[r²SCAN+SOC] V7WMo4Pd4 (No. 107) (remark: doubtful: the average over energy may be far from the value at the Fermi level itself, and can even change the other way): density of states N(E) averaged over approximately E_F ± 0.4 eV = 0.702 states/eV per atom
[hybrid DFT (HSE06)] Hf3C2Sn (No. 194), Cd_Sn defect, 1 in 6: density of states N(E) averaged over approximately E_F ± 0.4 eV = 0.199 states/eV per atom
[DFT-PBEsol] TiCuAl (No. 107), V_Cu^{×} defect, 27-atom cell: density of states N(E) averaged over approximately E_F ± 0.4 eV = 0.762 states/eV per atom
[hybrid DFT (HSE06)] Nb4N5 (No. 87), S_N defect (4-fold site), 1 in 20: density of states N(E) averaged over approximately E_F ± 0.4 eV = 0.218 states/eV per atom
[DFT (r2SCAN)] Ba2CuPoO6 (No. 225), V_Po^{×} defect, 40-atom cell: density of states N(E) averaged over approximately E_F ± 0.4 eV = 0.652 states/eV per atom
[hybrid DFT (HSE06)] CuAl2-type iron distannide, Rh_Fe defect, 1 in 8 (remark: not the ground state): density of states N(E) averaged over approximately E_F ± 0.4 eV = 0.332 states/eV per atom, near-E_F spin polarization = 2.67 %, total spin moment m_s of the cell = 17.95 μB, maximum site-projected spin moment = 3.035 μB
[DFT (r2SCAN)] Ti2Mo2CN3 (No. 156): density of states N(E) averaged over approximately E_F ± 0.4 eV = 0.357 states/eV per atom, near-E_F spin polarization = 2.05 %, maximum site-projected spin moment = 0.340 μB
[DFT (r2SCAN)] Ca2Pd3AgSb4 (No. 115), V_Sb^{×} defect (site 1 of 3), 30-atom cell: density of states N(E) averaged over approximately E_F ± 0.4 eV = 0.411 states/eV per atom
[hybrid DFT (HSE06)] CaZn4Si3 (No. 123), As_Si defect (5-fold site), 8.33% As: density of states N(E) averaged over approximately E_F ± 0.4 eV = 0.139 states/eV per atom
[MS0] Zr3TiSeTe7 (No. 156), P_Te defect (site 6 of 7), 1 in 21: density of states N(E) averaged over approximately E_F ± 0.4 eV = 0.310 states/eV per atom
[hybrid DFT (HSE06)] La2AuZn4Al3 (No. 115), Au_Zn^{×} defect (site 1 of 3), 30-atom cell: density of states N(E) averaged over approximately E_F ± 0.4 eV = 0.420 states/eV per atom
[rVV10] IrPtGe (No. 216): density of states N(E) averaged over approximately E_F ± 0.4 eV = 0.341 states/eV per atom